Calculated properties

r²SCAN run on YNi6Si4 [P-6m2, #187], (20-21) facet, NM calculation finished: surface energy per unit area = 1.71 J/m²
r²SCAN run on Bi16Mg7ScO48 [Fmmm, #69], (100) facet finished: surface energy per unit area = 1.06 J/m²
r²SCAN run on ScMoSi [Pnma, #62], (101) facet finished: surface energy per unit area = 1.94 J/m²
r²SCAN run on Ti2CN [R-3m, #166], (10-14) facet finished: surface energy per unit area = 1.57 J/m²
r²SCAN run on HfTi2C [Cmmm, #65], (130) facet finished: surface energy per unit area = 2.11 J/m²
r²SCAN run on LaPt5 [P6/mmm, #191], (11-22) facet finished: surface energy per unit area = 1.88 J/m²
r²SCAN run on RbVN2 [I-42d, #122], (301) facet (remark: perhaps lowered by a distortion) finished: surface energy per unit area = 1.38 J/m²
r²SCAN run on Hf2Ni3Si [P6_3/mmc, #194], (10-11) facet, NM calculation finished: surface energy per unit area = 2.35 J/m²
r²SCAN run on W2Al3Ge [P1, #1], (110) facet finished: surface energy per unit area = 1.93 J/m²
r²SCAN run on YPdAl [Pnma, #62], (112) facet finished: surface energy per unit area = 1.39 J/m²
r²SCAN run on PbSn(BO3)2 [R-3, #148], (10-17) facet finished: surface energy per unit area = 0.67 J/m²
r²SCAN run on Li2AuGa [F-43m], (210) surface finished: surface energy per unit area = 0.97 J/m²
r2SCAN+rVV10 run on SrZnBi2 [I4/mmm, #139], (105) facet finished: surface energy per unit area = 0.60 J/m²
r²SCAN run on Nb6InBi [Pm-3, #200], (110) facet finished: surface energy per unit area = 1.93 J/m²
r²SCAN run on Sr2Ga2O5 [Pbca], (001) surface finished: surface energy per unit area = 1.19 J/m²
r²SCAN run on UB12 [Fm-3m, #225], (331) facet finished: surface energy per unit area = 3.35 J/m²